1. rutile tin dioxide, complex formed by an indium-on-tin substitution and an indium-on-tin substitution, charge +1, spin 3/2, about C1 symmetry, nucleus: In with 6 O at 2.06 to 2.29 Å, part of the defect, 2.22 Å from the atom with the most spin: HSE06 (remark: a lower, rearranged state exists; a state with opposed spins is lower; the ground state is unsure; the isotropic part lacks core polarization) principal ¹¹⁵In hyperfine coupling constant of smallest magnitude -38.7 MHz, intermediate-magnitude principal value of the ¹¹⁵In hyperfine tensor -39.4 MHz, principal ¹¹⁵In hyperfine coupling constant of largest magnitude -41.0 MHz
2. tungsten disilicide [I4/mmm, #139], bismuth diffusion via vacancies, Si-site substitutional–vacancy pair, vacancy also on the Si site: optB86b-vdW on r2SCAN geometries (remark: not checked against measurements; may not be converged with the cell's size) solute–vacancy binding enthalpy at 0 K (positive when the pair is bound) 1.22 eV
3. α-cristobalite SiO2(101) surface with 4.9 single silanols/nm², etch step (*O)3SnF + HF(g) → (*O)2SnF2···*OH (HF adding across the Sn-O back bond; Sn in place of the reacting Si atom), computational cell spanning 1.63 nm² in the surface plane: r2SCAN+rVV10 (remark: this method missed its lab check on barriers; the product has a lower form) activation energy of the reverse reaction 0.51 eV
4. elementary step SiHCl3* → SiHCl2* + Cl* on the Si termination of tetragonal MoSi2(112) at 12.1 nm⁻² O precoverage, 1.24 nm² of surface per periodic cell: rev-vdW-DF2 (remark: this method missed its lab check on clean surfaces' barriers; the surface itself rearranges; the layer has a lower arrangement that the search missed; may include a further rebuilding of the surface; the barrier may be too low, as DFT didn't follow the whole path) forward barrier E_a,fwd, referenced to the adsorbed reactant 1.29 eV, E_a,rev (from separately adsorbed products) 1.40 eV
5. amorphous indium-gallium oxide (1:5 In:Ga), O atom (bonded to 2 In and 2 Ga; 2.83 Å from the defect) at an O vacancy (charge 0; the missing O was bonded to 1 In and 2 Ga; nearest metals In at 1.4 Å, Ga at 1.5 Å, Ga at 2.5 Å, In at 3.4 Å and Ga at 3.6 Å): r²SCAN (remark: such values missed their lab check; a learned potential made the glass) oxygen-17 quadrupolar coupling C_Q 2.42 MHz, electric field gradient asymmetry parameter 0.78
6. amorphous indium gallium zinc oxide with an atomic ratio of In:Ga:Zn = 1:2:1, O atom (neighbours Ga at 1.84 Å (which has 4 O), Ga at 1.89 Å (4 O), Zn at 2.01 Å (4 O); H at 2.19 Å; 2.19 Å from the defect) at interstitial H (charge -1; as H on metal; nearest metals In at 1.7 Å, Ga at 1.8 Å, Ga at 2.5 Å, Zn at 3.1 Å and Ga at 3.4 Å): r²SCAN (remark: not checked against measurements; a learned potential made the glass; usually not the lowest form at this charge; includes a lasting rearrangement of the glass; without the cell's charged background, about 0.2 eV higher per unit of positive charge; with the core hole its sign may differ) ΔE_B(O 1s, initial state) with respect to the pristine-film O average -0.39 eV, initial-state O 1s core-level binding energy shift relative to the same atom in the defect-free structure -0.80 eV
7. amorphous indium gallium zinc oxide with an atomic ratio of In:Ga:Zn = 2:3:1, In atom (bonded to 4 O; to 5 O without the defect; 2.19 Å from the defect) at an O vacancy (charge 0; the missing O was bonded to 2 In and 2 Ga; nearest metals Ga at 1.6 Å, In at 2.0 Å, In at 2.2 Å, Ga at 2.2 Å and Zn at 3.5 Å): r²SCAN (remark: not checked against measurements; a learned potential made the glass; with the core hole its sign may differ) ΔE_B(In 1s, initial state) with respect to the pristine-film In average 0.66 eV, initial-state In 1s core-level binding energy shift relative to the same atom in the defect-free structure 0.38 eV
8. SiH4 adsorbed on Mo(110) precovered with 2.3 (Cp) per nm², 1.75 nm² cell: rev-vdW-DF2 (remark: an adsorbed state may be short-lived; it may split as it lands) shortest interfacial Si–Mo bond, adsorbate Si to surface Mo 2.50 Å, shortest interfacial H–Mo bond, adsorbate H to surface Mo 1.83 Å, r_max(Si–H), adsorbate-internal bonds 1.78 Å
9. ordered Hf0.5Zr0.5O2 [Pc, #7], complex formed by a strontium-on-hafnium substitution and a strontium-on-hafnium substitution, polar orthorhombic phase, Hf and Zr in alternate (001) planes, charge -1, spin 1/2, about C1 symmetry, nucleus: Hf with 7 O at 2.03 to 2.22 Å, 2.11 Å from the atom with the most spin: PBEsol on HSE06 geometries (remark: this charge is never the stable one) Voronoi spin population of the atom -0.009 electrons
10. IrO2/o-Hf0.5Zr0.5O2/IrO2 stack in short circuit ((001)-oriented Pca2_1 film, O-terminated (100) electrodes), 8 cation planes thick, ordered alloy, rutile IrO2 strained to fit the film, abrupt single-domain model, polarization counted from cubic fluorite, with 1 O removed for each outermost cation at its top interface, polarized toward the top interface, planes counted from the interface that the polarization points away from: r2SCAN+rVV10 (remark: not checked against measurements; some inner layers became tetragonal or distorted; an electrode reconstructed) average cation Bader charge in cation layer 7 2.66 e, average cation Bader charge in cation layer 8 2.42 e
11. antipolar Pbca phase of ZrO2 with Ga substituted on 6.25% of the cation sites and 1.56% of the O sites vacant for charge compensation, +2% biaxial strain relative to the polar phase's (111) plane, lowest-energy orientation for this phase, one Zr30Ga2O63 SQS cell: r²SCAN (remark: not checked against measurements) energy relative to the polar o-phase (Pca2_1) film 18.5 meV per formula unit
12. amorphous indium-zinc oxide (1:3 In:Zn), Zn atom (bonded to 4 O; 3.68 Å from the defect) at an O vacancy (charge +2; the missing O was bonded to 1 In and 2 Zn; nearest metals Zn at 2.2 Å, In at 2.2 Å, Zn at 2.2 Å, Zn at 2.5 Å and Zn at 2.8 Å): HSE06 on r2SCAN geometries (remark: such values missed their lab check; a learned potential made the glass) nuclear quadrupole coupling constant C_Q of ⁶⁷Zn 20.2 MHz